{"formula": "Tl₂Mo₄O₁₃", "sg": "R3, #146", "case": "temperature: 300", "xc": "r2SCAN+U", "lattice thermal conductivity along the most conductive direction at 300 K (BTE, r2SCAN+U) [W/m·K]": 0.85, "average lattice thermal conductivity of the isotopically pure crystal at 300 K (BTE, r2SCAN+U) [W/m·K]": 0.69, "r2SCAN+U BTE 4ph share of heat-carrying phonon scattering at T = 300 K [%]": 16.0, "thermal-conductivity-weighted median phonon mean free path Λ50 at 300 K (Boltzmann transport, r2SCAN with Hubbard U) [nm]": 2.1, "r2SCAN+U phonon thermal conductivity in the a direction at 300 K from Boltzmann transport theory [W/m·K]": 0.85, "lattice contribution to the thermal conductivity along b at 300 K (Peierls–Boltzmann equation, r2SCAN with a Hubbard U correction) [W/m·K]": 0.85}
{"formula": "KCuO₂", "sg": "P4/mbm, #127", "case": "temperature: 300", "xc": "r2SCAN+U", "lattice thermal conductivity along the most conductive direction at 300 K (BTE, r2SCAN+U) [W/m·K]": 31.13, "average lattice thermal conductivity of the isotopically pure crystal at 300 K (BTE, r2SCAN+U) [W/m·K]": 12.65, "r2SCAN+U BTE 4ph share of heat-carrying phonon scattering at T = 300 K [%]": 19.1, "thermal-conductivity-weighted median phonon mean free path Λ50 at 300 K (Boltzmann transport, r2SCAN with Hubbard U) [nm]": 12.9, "r2SCAN+U phonon thermal conductivity in the a direction at 300 K from Boltzmann transport theory [W/m·K]": 3.13, "lattice contribution to the thermal conductivity along b at 300 K (Peierls–Boltzmann equation, r2SCAN with a Hubbard U correction) [W/m·K]": 3.13}
{"formula": "Na2NiHfO4", "sg": "P2/c", "case": "temperature: 300", "xc": "r2SCAN+U", "remark": "without scattering by spins", "lattice thermal conductivity along the most conductive direction at 300 K (BTE, r2SCAN+U) [W/m·K]": 7.16, "average lattice thermal conductivity of the isotopically pure crystal at 300 K (BTE, r2SCAN+U) [W/m·K]": 5.69, "r2SCAN+U phonon thermal conductivity in the a direction at 300 K from Boltzmann transport theory [W/m·K]": 4.60, "lattice contribution to the thermal conductivity along b at 300 K (Peierls–Boltzmann equation, r2SCAN with a Hubbard U correction) [W/m·K]": 5.52, "lattice thermal conductivity along the c axis at 300 K (BTE, r2SCAN+U) [W/m·K]": 7.16}
{"formula": "Cs2CuAuO2", "sg": "P42/mnm", "case": "temperature: 300", "xc": "r2SCAN+U", "lattice thermal conductivity along the most conductive direction at 300 K (BTE, r2SCAN+U) [W/m·K]": 1.19, "average lattice thermal conductivity of the isotopically pure crystal at 300 K (BTE, r2SCAN+U) [W/m·K]": 1.09, "r2SCAN+U BTE 4ph share of heat-carrying phonon scattering at T = 300 K [%]": 10.0, "thermal-conductivity-weighted median phonon mean free path Λ50 at 300 K (Boltzmann transport, r2SCAN with Hubbard U) [nm]": 15.7, "r2SCAN+U phonon thermal conductivity in the a direction at 300 K from Boltzmann transport theory [W/m·K]": 1.03, "lattice contribution to the thermal conductivity along b at 300 K (Peierls–Boltzmann equation, r2SCAN with a Hubbard U correction) [W/m·K]": 1.03}
{"formula": "CsMnGaF7", "sg": "C2", "case": "temperature: 300", "xc": "r2SCAN+U", "remark": "without scattering by spins", "lattice thermal conductivity along the most conductive direction at 300 K (BTE, r2SCAN+U) [W/m·K]": 1.70, "average lattice thermal conductivity of the isotopically pure crystal at 300 K (BTE, r2SCAN+U) [W/m·K]": 1.34, "r2SCAN+U phonon thermal conductivity in the a direction at 300 K from Boltzmann transport theory [W/m·K]": 1.65, "lattice contribution to the thermal conductivity along b at 300 K (Peierls–Boltzmann equation, r2SCAN with a Hubbard U correction) [W/m·K]": 0.71, "lattice thermal conductivity along the c axis at 300 K (BTE, r2SCAN+U) [W/m·K]": 1.70}
{"formula": "Mg8Ni5O14", "sg": "P-1", "case": "temperature: 300", "xc": "r2SCAN+U", "remark": "without scattering by spins", "lattice thermal conductivity along the most conductive direction at 300 K (BTE, r2SCAN+U) [W/m·K]": 11.28, "average lattice thermal conductivity of the isotopically pure crystal at 300 K (BTE, r2SCAN+U) [W/m·K]": 10.85, "r2SCAN+U phonon thermal conductivity in the a direction at 300 K from Boltzmann transport theory [W/m·K]": 10.93, "lattice contribution to the thermal conductivity along b at 300 K (Peierls–Boltzmann equation, r2SCAN with a Hubbard U correction) [W/m·K]": 10.15, "lattice thermal conductivity along the c axis at 300 K (BTE, r2SCAN+U) [W/m·K]": 11.05}
{"formula": "galaxite (MnAl₂O₄)", "case": "temperature: 300", "xc": "r2SCAN+U", "remark": "without scattering by spins", "lattice thermal conductivity along the most conductive direction at 300 K (BTE, r2SCAN+U) [W/m·K]": 18.80, "average lattice thermal conductivity of the isotopically pure crystal at 300 K (BTE, r2SCAN+U) [W/m·K]": 18.81, "r2SCAN+U phonon thermal conductivity in the a direction at 300 K from Boltzmann transport theory [W/m·K]": 18.80, "lattice contribution to the thermal conductivity along b at 300 K (Peierls–Boltzmann equation, r2SCAN with a Hubbard U correction) [W/m·K]": 18.80, "lattice thermal conductivity along the c axis at 300 K (BTE, r2SCAN+U) [W/m·K]": 18.80}
{"formula": "Zn4MnO5", "sg": "I-4", "case": "temperature: 300", "xc": "r2SCAN+U", "remark": "without scattering by spins", "lattice thermal conductivity along the most conductive direction at 300 K (BTE, r2SCAN+U) [W/m·K]": 37.80, "average lattice thermal conductivity of the isotopically pure crystal at 300 K (BTE, r2SCAN+U) [W/m·K]": 39.83, "r2SCAN+U phonon thermal conductivity in the a direction at 300 K from Boltzmann transport theory [W/m·K]": 37.06, "lattice contribution to the thermal conductivity along b at 300 K (Peierls–Boltzmann equation, r2SCAN with a Hubbard U correction) [W/m·K]": 37.06, "lattice thermal conductivity along the c axis at 300 K (BTE, r2SCAN+U) [W/m·K]": 37.80}